Simulation summary

crystal	space group	method	density ρ [g/cm³]	energy relative to the most stable decomposition products [meV/atom]
MnCr2O8	P-3	r2SCAN+U+rVV10	3.36	99